Computed values

r2SCAN gives B3N2 (I-43d) a computed Kane energy E<sub>P</sub> of the lowest direct interband transition of 0.18 eV.